DFT results

formula, space group, case, functional, result
Tb4MgIr, F-43m, 193Ir Mössbauer spectrum, r2SCAN, nuclear quadrupole splitting of Ir 4.38 mm/s; iridium electric field gradient (V_zz) 28.4 ×10²¹ V/m²; EFG asymmetry parameter η at the Ir site 0.00
AsCaCoO5, "P2_12_12_1, #19", -, r2SCAN+U, splitting between the top valence band and the next same-spin band 0.00 eV
SrTiO3(100) grown on InP(100), -, -, r2SCAN+rVV10, interface separation energy 0.75 J m-2; minimum atom–atom distance between film and substrate 2.07 Å; interface dipole potential step ΔV -1.66 eV
Sr2PtScO6, Fm-3m, -, r2SCAN, magnetic Curie temperature 32 K; mean-field estimate of the ordering temperature 78 K; Curie–Weiss θ 78 K